DFT results

At the HSE12s level, tetragonal Co1 S2 Zn1 [P-4m2] shows a net spin moment of 0.00 μB per atom. According to r²SCAN, tetragonal Co2 N1 Pd1 V1 [P4/mmm] has a net spin moment of 0.81 μB per atom. According to r²SCAN, tetragonal Fe3 Pd3 Pt2 [P-4m2] (+3% isotropic strain within the (001) plane) has a net spin moment of 1.41 μB per atom. At the PBEsol level, cubic Ni1 W3 [Pm-3n] (lattice parameters set to Cr₃Ni values) shows a net spin moment of 0.00 μB per atom. According to optB86b-vdW, rhombohedral Co1 Rh4 Si2 [R-3m] (two-up, one-down spin sequence) has a net spin moment of 0.11 μB per atom. At the PBEsol level, rhombohedral Ba2 La1 O6 Ru1 [R-3] ([1-100] axis strained by +1.6%, remaining dimensions unchanged) shows a net spin moment of 0.30 μB per atom. At the revTPSS level, trigonal Ni1 O9 Sb2 Sr3 [P-3m1] shows a net spin moment of 0.13 μB per atom. At the PBEsol level, a sheet of H2CoO2 (spins parallel) shows a net spin moment of 0.60 μB per atom. According to r2SCAN+rVV10, monoclinic F3 Ni1 O1 [C2/m] ([010] axis strained by -2.4%, remaining dimensions unchanged) (remark: doubtful) has a net spin moment of 0.40 μB per atom. At the PBEsol level, Pd2Co3Pt2Ni [I-4m2] (-0.75% biaxial strain in the (100) plane) shows a net spin moment of 0.98 μB per atom. At the WC level, tetragonal Ga4 Mn1 Ni5 [P4/mmm] (at p = 10 GPa) shows a net spin moment of 0.42 μB per atom. At the PBEsol level, Fe3N2 [I4/mmm] (spins ferromagnetic) shows a net spin moment of 1.13 μB per atom. According to SCAN+rVV10, trigonal Co4 Pd1 Pt1 [P3m1] (lattice parameters set to FeCo₄Pd values) has a net spin moment of 1.31 μB per atom. According to WC, tetragonal C1 Fe2 Sn1 W1 [P4/mmm] (lattice parameters set to Fe₂CrCSn values) has a net spin moment of 0.65 μB per atom. According to PBEsol, triclinic Ni2 Pt3 [P-1] (ferromagnetic (100) planes stacked antiferromagnetically) has a net spin moment of 0.00 μB per atom. According to PBEsol, monoclinic Co1 Fe3 Ni5 Pt1 [Pm] has a net spin moment of 1.35 μB per atom. At the PBEsol level, cubic Ba1 Cu1 H6 Ti1 [F-43m] ([111] axis strained by +1%, remaining dimensions unchanged) (remark: doubtful: the cells may differ in a second way, such as a distortion that only some of them made, so their differences needn't come from the stated change) shows a net spin moment of 0.11 μB per atom. According to WC, tetragonal Fe1 Pt3 Zn2 [P4/mmm] has a net spin moment of 0.60 μB per atom. At the optPBE-vdW level, tetragonal Hf4 Mn5 W1 [P4/mmm] shows a net spin moment of 0.00 μB per atom. According to PBEsol, rhombohedral In1 Mg2 Mo1 O6 [R3] (-1% isotropic strain within the (0001) plane) has a net spin moment of 0.10 μB per atom. At the vdW-DF2 level, TaCo6Ag5 [Cmmm] shows a net spin moment of 0.60 μB per atom. According to HSE06, tetragonal Fe1 Mn4 Ni4 Pt1 [P4mm] (+0.8% isotropic strain within the (001) plane) has a net spin moment of 2.32 μB per atom. At the vdW-DF2 level, monoclinic Pt1 Se3 Te1 V1 [Pm] shows a net spin moment of 0.17 μB per atom. At the rVV10 level, monoclinic C₈H₂₀AsLiO₄ [C2/c] (at p = 9 GPa) shows a net spin moment of 0.06 μB per atom.